First-principles data

| compound | space group | theory | result |
|---|---|---|---|
| intermetallic Sr4GaSn3 | Pmm2, orthorhombic | DFT (r2SCAN) | states at Fermi level with spin-orbit coupling 0.27 per eV per atom |
| intermetallic Cr2FeIr | Pmmm, orthorhombic | DFT (r2SCAN) | states at Fermi level with spin-orbit coupling 0.96 per eV per atom; cohesive energy with spin-orbit coupling 4.51 eV/atom |
| intermetallic Y4ScAu5 | P4/mmm, tetragonal | DFT (r2SCAN) | states at Fermi level with spin-orbit coupling 0.50 per eV per atom |
| intermetallic YAu4ZnAl2 | R-3m, rhombohedral | DFT (r2SCAN) | states at Fermi level with spin-orbit coupling 0.35 per eV per atom |
| Hf10RuSb5 | I422 | DFT (r2SCAN) | states at Fermi level with spin-orbit coupling 0.50 per eV per atom |
| Pt8Ga2Sn | C2/m | DFT (r2SCAN) | states at Fermi level with spin-orbit coupling 0.46 per eV per atom |
| Ca7Au3 | Pbca | DFT (r2SCAN) | states at Fermi level with spin-orbit coupling 0.66 per eV per atom |
| intermetallic Y10In3Bi3 | P-62m, hexagonal | DFT (r2SCAN) | states at Fermi level with spin-orbit coupling 0.41 per eV per atom |
| Ni3Sn5Sb (nickel tin antimonide) | P2/m, monoclinic | DFT (r2SCAN) | states at Fermi level with spin-orbit coupling 0.42 per eV per atom |
| intermetallic RbNaHg4 | P6/mmm, hexagonal | DFT (r2SCAN) | states at Fermi level with spin-orbit coupling 0.47 per eV per atom |
| intermetallic CuAu6In3 | R-3, rhombohedral | DFT (r2SCAN) | states at Fermi level with spin-orbit coupling 0.31 per eV per atom |
| BaHf2CuP4 (barium hafnium copper phosphide) | Cmcm, orthorhombic | DFT (r2SCAN) | states at Fermi level with spin-orbit coupling 0.31 per eV per atom |
| intermetallic ZrNbPt4 | C2/m, monoclinic | DFT (r2SCAN) | states at Fermi level with spin-orbit coupling 0.32 per eV per atom; cohesive energy with spin-orbit coupling 6.32 eV/atom |
| TaCrB4 (tantalum chromium boride) | Immm, orthorhombic | DFT (r2SCAN) | states at Fermi level with spin-orbit coupling 0.22 per eV per atom; cohesive energy with spin-orbit coupling 6.47 eV/atom |
| Ba2Au3Al4Ge | P-4m2 | DFT (r2SCAN) | states at Fermi level with spin-orbit coupling 0.52 per eV per atom |
| intermetallic TiTa2Nb | P4/mmm, tetragonal | DFT (r2SCAN) | states at Fermi level with spin-orbit coupling 1.40 per eV per atom; cohesive energy with spin-orbit coupling 6.46 eV/atom |
| Hf2ZnN (hafnium zinc nitride) | Cmcm, orthorhombic | DFT (r2SCAN) | states at Fermi level with spin-orbit coupling 0.40 per eV per atom; cohesive energy with spin-orbit coupling 5.67 eV/atom |
| intermetallic HfAgZn4 | P4/mmm, tetragonal | DFT (r2SCAN) | states at Fermi level with spin-orbit coupling 0.33 per eV per atom |
| intermetallic Ga7Sn | Fm-3m, cubic | DFT (r2SCAN) | states at Fermi level with spin-orbit coupling 0.40 per eV per atom |
| AgCoIrO6 | P-31c | r2SCAN+U | states at Fermi level with spin-orbit coupling 0.48 per eV per atom |
| intermetallic HfPdGa5 | P4/mmm, tetragonal | DFT (r2SCAN) | states at Fermi level with spin-orbit coupling 0.31 per eV per atom |
| intermetallic MgZrCoIr | F-43m, cubic | DFT (r2SCAN) | states at Fermi level with spin-orbit coupling 0.40 per eV per atom; cohesive energy with spin-orbit coupling 5.08 eV/atom |
| AuSn3P2 (gold tin phosphide) | I4/mmm, tetragonal | DFT (r2SCAN) | states at Fermi level with spin-orbit coupling 0.40 per eV per atom |
| Ba2BiMnTe5 (barium bismuth manganese telluride) | Cmc21, orthorhombic | r2SCAN+rVV10 | states at Fermi level with spin-orbit coupling 0.34 per eV per atom |